Simulation summary

cubic Y₂O₃ [Ia3̄], nearest-neighbor Hᵢ–Ca(Y) pair, global-minimum configuration found for each charge state / DD-r2SCAN (remark: not checked against measurements) / lowest principal value of the elastic dipole (positive if it expands the crystal) (charge 0) 1.8 eV / middle principal value of the elastic dipole (positive if it expands the crystal) (charge 0) 3.6 eV / highest principal value of the elastic dipole (positive if it expands the crystal) (charge 0) 6.4 eV
excess W atom in non-crystalline Ta₃N₅, E_F = (E_VBM + E_CBM)/2 / DFT (r2SCAN) (remark: not checked against measurements; a learned potential made the glass) / most stable charge state 6 e
three-pulse thermal ALD process for MoSi₂ with MoF₆ first, SiHCl₃ second and H₂ third on Si-terminated tetragonal MoSi₂(112), doses: 10 Pa for 2 s then 100 Pa for 10 s then 100 Pa for 10 s, with 5 s purges / a mean-field microkinetic model on optB88-vdW//rev-vdW-DF2 (worse than guessing on published processes) (remark: this model missed its lab check; saturation is unsure, as dense layers rebuild the surface; no growth of MoSi2; that may be false, as this functional puts deposition too far uphill; not yet steady) / net Si growth per cycle (100 °C) -0.013 atoms/nm²
amorphous In-Ga mixed oxide with a molar In-to-Ga ratio of 1:2, O atom (bonded to 1 In and 2 Ga; 3.58 Å from the defect) at an O vacancy holding two H (charge 0; as two H on metals; the missing O was bonded to 3 Ga; nearest metals Ga at 1.9 Å, Ga at 2.3 Å, Ga at 2.7 Å, Ga at 3.0 Å and Ga at 3.3 Å) / HSE06 on r2SCAN geometries (remark: such values missed their lab check; a learned potential made the glass; includes a lasting rearrangement of the glass) / quadrupole coupling C_Q of ¹⁷O 5.39 MHz
Ni(tmeda)Cl2 adsorbed on Al-terminated NiAl(100), tmeda: tetramethylethylenediamine / optB88-vdW//rev-vdW-DF2 (remark: the same calculation in rev-vdW-DF2 missed its lab check on binding energies; some starts fell apart, so it may be short-lived) / harmonic free energy of adsorption at 10 Pa (200 °C) -3.95 eV / harmonic free energy of adsorption at 10 Pa (300 °C) -3.67 eV / harmonic free energy of adsorption at 10 Pa (400 °C) -3.39 eV
perovskite SrHfO3 with 1 In for Hf and 1 Ta for Hf in 8 formula units, lowest arrangement found, stress-free, space group P-1, pseudocubic axes a ≤ b ≤ c, single domain at 0 K and fixed strain / DFT-LDA (remark: not checked against measurements) / permittivity between fields of ±1 MV/cm (along a) 31.1 / polarization induced by 1 MV/cm (along a) 2.66 μC/cm² / energy density stored at 1 MV/cm (along a) 1.32 J/cm³
oxygen vacancy with an added hydrogen atom near the interface of amorphous SiO₂ deposited on monolayer MoS₂, in the amorphous SiO₂, 1.8 Å away from interface 1 / TASK (remark: one site in one model; a metastable level in HSE06; the passivant doesn't stay bonded at the defect; includes a wider rearrangement of the stack; an unsure charge correction; the same calculation in HSE06 missed its lab check) / transition level above valence band of monolayer MoS2 (+3/+2) 0.68 eV
N vacancy plus H close to the interface between Si₃N₄ and a polar face of GaN, amorphous Si₃N₄ on GaN(0001) (Ga face), interface no. 1, 1.2 Å from the interface into the Si₃N₄ / hybrid DFT (HSE06) (remark: one site in one model; a metastable level; the passivant doesn't stay bonded at the defect; this method missed its lab check) / transition level above valence band of GaN (+2/+1) 2.35 eV
InGaZnO₄ with an amorphous structure, Ga atom (with a share of the trapped electrons; neighbours O at 1.92, 1.93 and 1.97 Å; nearest metal Zn at 2.63 Å; 1.55 Å from the defect) at an O vacancy holding one H (charge -1; as H on metal; the missing O was bonded to 1 In, 2 Ga and 1 Zn; nearest metals Ga at 1.5 Å, Zn at 1.7 Å, In at 2.4 Å, Ga at 2.5 Å and Ga at 2.9 Å) / DFT (r2SCAN) (remark: a learned potential made the glass; it may ionize in a larger cell; metals trap two of the electrons, and in HSE06 such forms are almost never as stable as charge +1) / gain of s electrons in the atom's sphere (relative to the same atom without the defect) 0.19
bare β-Si3N4(0001), surface N atom (bonded to 2 Si, and to C of the adsorbate; 0.3 Å below the adsorbate-free surface's top heavy atom) beside reacted Pt(MeCp)Me3 (split into C9H15Pt (on N and Si) and H (on N)), coverage 0.67 per nm² / r2SCAN+rVV10 (remark: the surface is metastable, as it has a lower form; other products may be lower) / shortest bond length N-Si 1.72 Å / longest bond length N-Si 1.73 Å / bond length N-C (to the adsorbate) 1.48 Å
bare GeO₂(110) in the rutile structure, ordered monolayer of the phosphonic acid C10H6F17O3P (R-PO(OH)2 → RPO3H* + H*, R = 1H,1H,2H,2H-perfluorodecyl, H* on a surface anion), 3.74 molecules per square nanometre, with 2 in the computational cell / optB88-vdW on rev-vdW-DF2 geometries (remark: not checked against measurements; sensitive to the slab's thickness; a proton has passed between the heads, so the equation gives their average form) / reaction energy per molecule (from the uncoated surface and the gas, negative if favourable) -3.77 eV
amorphous Ga-Zn oxide (Ga:Zn = 1:5), Zn atom (bonded to 4 O; 3.26 Å from the defect) at interstitial H (charge -1; as H on metal; nearest metals Zn at 1.7 Å, Zn at 1.7 Å, Ga at 2.9 Å, Zn at 3.2 Å and Zn at 3.2 Å) / DFT (r2SCAN) (remark: such values missed their lab check; a learned potential made the glass; usually not the lowest form at this charge) / quadrupole coupling C_Q of ⁶⁷Zn 18.4 MHz / field-gradient asymmetry η 0.43
wurtzite AlN [P63mc], O on N's site next to O on N's site, charge -1, spin 1/2, about C1 symmetry, nucleus: Al with 1 O at 1.80 Å, 2 N at 1.90 to 1.91 Å and 1 Al at 2.54 Å, 2.9 Å from the atom with the most spin / DD-PBE0 on HSE06 geometries (remark: this charge is never the stable one; the isotropic part lacks core polarization) / isotropic ²⁷Al hyperfine coupling a 196 MHz / axial ²⁷Al hyperfine coupling b (A∥ = a + 2b) 20.4 MHz
HfO₂ in the polar orthorhombic Pca2_1 structure with Al replacing 3.12% and Sc replacing 3.12% of the cations, charge-balanced by vacancies on 1.56% of the O sites, σ = 0, Hf₃₀AlScO₆₃ SQS (one configuration), monodomain, direction 1 = longest axis, direction 3 = +P defined from the fluorite structure / r2SCAN+rVV10 / clamped-ion piezoelectric constant e33 0.59 C/m² / internal-strain part of the piezoelectric constant e33 -2.08 C/m² / clamped-ion elastic constant C33 445 GPa
gaseous Er(bipy)(C8H4F3O3)3 (C8H4F3O3 has SMILES O=C(C=C([O-])C(F)(F)F)c1ccco1), from the crystalline phase in P21/c with Z_prim = 4, one ordered configuration of the disordered structure / rev-vdW-DF2 / dipole moment 16.20 D / mean Er-O bond length 2.290 Å / mean Er-N bond length 2.530 Å
a-In–Ga–Zn–O with cation ratio In:Ga:Zn = 1:3:2, O atom (bonded to 2 In and 1 Ga; 3.25 Å from the defect) at an O vacancy (charge +2; the missing O was bonded to 1 In, 2 Ga and 1 Zn; nearest metals In at 2.1 Å, Zn at 2.3 Å, Ga at 2.4 Å, Ga at 2.4 Å and In at 2.8 Å) / DFT (r2SCAN) (remark: not checked against measurements; a learned potential made the glass; without the cell's charged background, about 0.2 eV higher per unit of positive charge; with the core hole its sign may differ) / initial-state O 1s binding-energy shift (relative to its element's mean in the defect-free film) -0.14 eV / initial-state O 1s binding-energy shift (relative to the same atom without the defect) 0.04 eV